r²SCAN run on monoclinic Bi2ZnPtO6 (P2_1/c) finished: frequency ω of the strongest infrared-active mode = 359 cm⁻¹, infrared intensity I_IR of the strongest IR-active phonon = 1117 km/mol, IR intensity summed over all modes = 8231 km/mol, highest LO frequency of the IR-active modes = 607 cm⁻¹
r2SCAN+rVV10 and r2SCAN run on triclinic CuIn3Se5 (P1) finished: Fröhlich α (electrons) = 0.253, electron-polaron binding energy E_b = 5.8 meV, conduction-band polaron mass = 0.10 mₑ, Fröhlich polaron coupling constant for holes = 0.635, hole-polaron binding energy E_b = 15 meV, mean LO phonon frequency ω_LO = 23 meV
r2SCAN+U run on orthorhombic Ca(VO)2(PO4)2 (Fdd2), at 300 kelvin finished: lattice thermal conductivity κ_L of an individual 100 nm crystallite along the a axis = 2.5 W m⁻¹ K⁻¹, grain-interior phonon thermal conductivity parallel to b at 100 nm grain size = 2.3 W m⁻¹ K⁻¹, lattice contribution to the thermal conductivity along c within one grain of size 100 nm = 3.5 W m⁻¹ K⁻¹
r2SCAN+U run on triclinic Ni9O10 (P-1), at 300 kelvin finished: upper cut-off frequency enclosing 50% of the integrated spectral thermal conductivity κ(ω) for 100 nm grains = 106 cm⁻¹, upper cut-off frequency enclosing 90% of the integrated spectral thermal conductivity κ(ω) for 100 nm grains = 224 cm⁻¹
r2SCAN+rVV10 run on monoclinic tantalum triselenide (TaSe3) (P2_1/m) finished: rms displacement of Ta along the a axis at 298 K = 0.078 Å, √⟨u_b²⟩ of Ta at 298 K = 0.073 Å, square root of the c-axis mean-square displacement (MSD) of Ta at 298 K = 0.077 Å, rms displacement of Se along the a axis at 298 K = 0.087 Å, √⟨u_b²⟩ of Se at 298 K = 0.081 Å, square root of the c-axis mean-square displacement (MSD) of Se at 298 K = 0.087 Å
r2SCAN+SOC run on cubic NbPtGa (F-43m), electrons (remark: The undoped crystal's own electrons and holes change the coefficient by 10 μV/K or more up to 10¹⁸ per cm³ at 600 K and up to 10¹⁹ at 900 K, and the second set's often at heavier doping and lower temperature too. Those values hang on the gap, and on giving electrons and holes the same relaxation time. HSE06 gives these bands a gap of 0.92 eV) finished: maximum power factor divided by relaxation time at 300 K = 7.7 ×10¹⁰ W/(m K² s), maximum power factor divided by relaxation time at 600 K = 20 ×10¹⁰ W/(m K² s), maximum power factor divided by relaxation time at 900 K = 37 ×10¹⁰ W/(m K² s)
r²SCAN run on tetragonal Zr2FePtBi2 (I-42d) finished: max. thickness-shear k² = 7.9 %, thin-film piezo coefficient e31f (max.) = 1.72 C m⁻², maximum energy harvesting figure of merit = 9.8 GPa
r2SCAN+U run on orthorhombic CaMo2O4 (Pmmn) finished: E above hull = 60 meV per atom, volumetric mass density = 5.23 g/cc